Computed values

Li<sub>4</sub>CrFe<sub>3</sub>O<sub>8</sub> (P2/m, No. 10) by r2SCAN meta-GGA => shortest Li nearest-neighbour distance 2.118 Å, longest Li–neighbour distance in the first coordination sphere 2.154 Å